First-principles data

Task: estimate the hybrid DFT (HSE06) result for a complex of Mg replacing B and Mg replacing B in zinc-blende BN (charge -1, spin 1/2, about C2v symmetry, nucleus: B with 4 N at 1.51 to 1.58 Å, 2.95 Å from the atom with the most spin, mean of 4 alike) (remark: in a test radical the isotropic part was over 25% off the all-electron value).
Answer: isotropic ¹¹B hyperfine coupling a -4.19 MHz and axial ¹¹B hyperfine coupling b (A∥ = a + 2b) 0.63 MHz